Simulation summary

When a Si dangling bond with three N back-bonds and added SH near the Si₃N₄ interface on the polar faces of GaN (depth 1.0 Å in a-Si₃N₄ from interface 2 with the N face (000-1) of GaN) is calculated with TASK (remark: one site in one model; one charge is only metastable; the glass itself may hold the carrier; a lower structure may be missing; the passivant also bonds to other atoms; a nearby site is lower; a lower state of another sort isn't counted; the same calculation in HSE06 missed its lab check), the +1/0 trap level above the GaN valence band edge is 0.23 eV.